{"formula": "La5Ru3Al2", "sg": "I2_13", "xc": "DFT (r2SCAN)", "per-atom electron population of the occupied Al(3p) states": 2.0, "mean energy of the filled aluminum 3p states measured from the Fermi level [eV]": -2.17}
{"formula": "CrH2C4PO4", "sg": "Cmce", "xc": "r2SCAN+rVV10", "per-atom electron population of the occupied Cr(3d) states": 5.5, "occupied Cr 3d band centre relative to the VBM [eV]": -2.00, "per-atom electron population of the occupied H(1s) states": 1.0, "occupied H 1s band centre relative to the VBM [eV]": -6.24, "per-atom electron population of the occupied C(2p) states": 2.1, "occupied C 2p band centre relative to the VBM [eV]": -6.02}
{"formula": "Ba4IrAu", "sg": "C2/c", "xc": "r2SCAN+rVV10", "per-atom electron population of the occupied Ba(5p) states": 6.0, "mean energy of the filled barium 5p states measured from the Fermi level [eV]": -14.08, "per-atom electron population of the occupied Ir(5d) states": 8.9, "mean energy of the filled iridium 5d states measured from the Fermi level [eV]": -1.90, "per-atom electron population of the occupied Au(5d) states": 9.8, "mean energy of the filled gold 5d states measured from the Fermi level [eV]": -4.80}
{"formula": "LaScNi2", "sg": "Amm2", "xc": "DFT (r2SCAN)", "per-atom electron population of the occupied Ni(3d) states": 8.9, "mean energy of the filled nickel 3d states measured from the Fermi level [eV]": -1.88}
{"formula": "Pd3Se", "sg": "Cmcm", "xc": "DFT (r2SCAN)", "per-atom electron population of the occupied Pd(4d) states": 9.3, "mean energy of the filled palladium 4d states measured from the Fermi level [eV]": -2.42, "per-atom electron population of the occupied Se(4p) states": 4.2, "mean energy of the filled selenium 4p states measured from the Fermi level [eV]": -5.14}
{"formula": "C11H12O5S", "sg": "P-1", "xc": "r2SCAN+rVV10", "per-atom electron population of the occupied S(3p) states": 1.7, "occupied S 3p band centre relative to the VBM [eV]": -6.26}
{"formula": "TlIn2AcI6", "sg": "R3", "xc": "r2SCAN+rVV10", "per-atom electron population of the occupied Ac(6d) states": 1.8, "per-atom electron population of the occupied Ac(5f) states": 0.4, "occupied Ac 5f band centre relative to the VBM [eV]": -1.88, "per-atom electron population of the occupied I(5p) states": 5.2, "occupied I 5p band centre relative to the VBM [eV]": -2.09}
{"formula": "Sc2MgMnC", "sg": "P4/mmm", "xc": "DFT (r2SCAN)", "per-atom electron population of the occupied Sc(3d) states": 2.0, "mean energy of the filled scandium 3d states measured from the Fermi level [eV]": -1.59, "per-atom electron population of the occupied Mn(3d) states": 5.6, "mean energy of the filled manganese 3d states measured from the Fermi level [eV]": -2.73, "per-atom electron population of the occupied C(2p) states": 3.6, "mean energy of the filled carbon 2p states measured from the Fermi level [eV]": -3.02}
{"formula": "CrRh4Ir", "sg": "Cmmm", "xc": "DFT (r2SCAN)", "per-atom electron population of the occupied Cr(3d) states": 4.9, "mean energy of the filled chromium 3d states measured from the Fermi level [eV]": -2.38, "per-atom electron population of the occupied Rh(4d) states": 8.2, "mean energy of the filled rhodium 4d states measured from the Fermi level [eV]": -3.07, "per-atom electron population of the occupied Ir(5d) states": 7.8, "mean energy of the filled iridium 5d states measured from the Fermi level [eV]": -3.66}
{"formula": "LaFe2Ga3", "sg": "Cmcm", "xc": "DFT (r2SCAN)", "per-atom electron population of the occupied Ga(4s) states": 1.1, "mean energy of the filled gallium 4s states measured from the Fermi level [eV]": -6.92, "per-atom electron population of the occupied Ga(4p) states": 2.3, "mean energy of the filled gallium 4p states measured from the Fermi level [eV]": -3.18}
{"formula": "Sr2Pd3Zn6", "sg": "P-62m", "xc": "DFT (r2SCAN)", "per-atom electron population of the occupied Pd(4d) states": 9.7, "mean energy of the filled palladium 4d states measured from the Fermi level [eV]": -3.08, "per-atom electron population of the occupied Zn(3d) states": 10, "mean energy of the filled zinc 3d states measured from the Fermi level [eV]": -7.42}
{"formula": "Ce2UNpN6", "sg": "P2_1/c", "xc": "DFT (r2SCAN)", "per-atom electron population of the occupied Ce(5d) states": 1.3, "mean energy of the filled cerium 5d states measured from the Fermi level [eV]": -3.60, "per-atom electron population of the occupied Ce(4f) states": 1.1, "mean energy of the filled cerium 4f states measured from the Fermi level [eV]": -0.61, "per-atom electron population of the occupied U(6d) states": 1.8, "mean energy of the filled uranium 6d states measured from the Fermi level [eV]": -4.25}
{"formula": "V12IrPt3", "sg": "Pmmm", "xc": "DFT (r2SCAN)", "per-atom electron population of the occupied V(3d) states": 4.0, "mean energy of the filled vanadium 3d states measured from the Fermi level [eV]": -1.93, "per-atom electron population of the occupied Ir(5d) states": 7.8, "mean energy of the filled iridium 5d states measured from the Fermi level [eV]": -4.08, "per-atom electron population of the occupied Pt(5d) states": 8.7, "mean energy of the filled platinum 5d states measured from the Fermi level [eV]": -4.93}
{"formula": "Y2TiPt4Al3", "sg": "P-4m2", "xc": "DFT (r2SCAN)", "per-atom electron population of the occupied Al(3p) states": 2.3, "mean energy of the filled aluminum 3p states measured from the Fermi level [eV]": -3.38}
{"formula": "ScZrMnSi2", "sg": "C2/m", "xc": "DFT (r2SCAN)", "per-atom electron population of the occupied Si(3p) states": 3.2, "mean energy of the filled silicon 3p states measured from the Fermi level [eV]": -3.32}
{"formula": "Na2U2HfSe6", "sg": "C2/m", "xc": "r2SCAN+rVV10", "per-atom electron population of the occupied U(6d) states": 2.1, "per-atom electron population of the occupied U(5f) states": 3.1, "mean energy of the filled uranium 5f states measured from the Fermi level [eV]": -0.62, "per-atom electron population of the occupied Hf(5d) states": 2.6, "per-atom electron population of the occupied Se(4p) states": 4.6, "mean energy of the filled selenium 4p states measured from the Fermi level [eV]": -3.58}
{"formula": "C16H14N4O5", "sg": "P-1", "xc": "r2SCAN+rVV10", "per-atom electron population of the occupied C(2p) states": 2.6, "occupied C 2p band centre relative to the VBM [eV]": -4.93, "per-atom electron population of the occupied H(1s) states": 0.7, "occupied H 1s band centre relative to the VBM [eV]": -5.33, "per-atom electron population of the occupied O(2p) states": 4.4, "occupied O 2p band centre relative to the VBM [eV]": -3.89}
{"formula": "Sc4Cr2Si3C3", "sg": "C2/c", "xc": "DFT (r2SCAN)", "per-atom electron population of the occupied Sc(3d) states": 1.9, "per-atom electron population of the occupied Cr(3d) states": 5.0, "mean energy of the filled chromium 3d states measured from the Fermi level [eV]": -2.39, "per-atom electron population of the occupied Si(3p) states": 3.0, "per-atom electron population of the occupied C(2p) states": 3.3, "mean energy of the filled carbon 2p states measured from the Fermi level [eV]": -2.99}
{"formula": "NaBi(IO3)4", "sg": "Cc", "xc": "r2SCAN+rVV10", "per-atom electron population of the occupied O(2p) states": 4.9, "occupied O 2p band centre relative to the VBM [eV]": -2.47}
{"formula": "MnNi2PdN", "sg": "P4/mmm", "xc": "DFT (r2SCAN)", "per-atom electron population of the occupied Mn(3d) states": 5.4, "mean energy of the filled manganese 3d states measured from the Fermi level [eV]": -2.93, "per-atom electron population of the occupied Ni(3d) states": 8.7, "mean energy of the filled nickel 3d states measured from the Fermi level [eV]": -1.84, "per-atom electron population of the occupied Pd(4d) states": 9.4, "mean energy of the filled palladium 4d states measured from the Fermi level [eV]": -2.84}
{"formula": "C9H10N2OS", "sg": "P21", "xc": "r2SCAN+rVV10", "per-atom electron population of the occupied C(2p) states": 2.9, "occupied C 2p band centre relative to the VBM [eV]": -5.55, "per-atom electron population of the occupied H(1s) states": 0.6, "occupied H 1s band centre relative to the VBM [eV]": -6.39, "per-atom electron population of the occupied O(2p) states": 4.8, "occupied O 2p band centre relative to the VBM [eV]": -4.13}
{"formula": "BiMgNi2O6", "sg": "R3", "xc": "r2SCAN+U", "per-atom electron population of the occupied Bi(6s) states": 1.0, "mean energy of the filled bismuth 6s states measured from the Fermi level [eV]": -9.69, "per-atom electron population of the occupied Bi(6p) states": 1.1, "mean energy of the filled bismuth 6p states measured from the Fermi level [eV]": -5.01, "per-atom electron population of the occupied Ni(3d) states": 8.1, "mean energy of the filled nickel 3d states measured from the Fermi level [eV]": -3.37}
{"formula": "CsRb3In2I6", "sg": "C2/m", "xc": "r2SCAN+rVV10", "per-atom electron population of the occupied In(5p) states": 0.9, "per-atom electron population of the occupied I(5p) states": 5.6, "occupied I 5p band centre relative to the VBM [eV]": -1.43}
{"formula": "Ca8AgN4", "sg": "I4/m", "xc": "DFT (r2SCAN)", "per-atom electron population of the occupied Ag(4d) states": 9.9, "mean energy of the filled silver 4d states measured from the Fermi level [eV]": -4.34, "per-atom electron population of the occupied N(2p) states": 4.9, "mean energy of the filled nitrogen 2p states measured from the Fermi level [eV]": -2.32}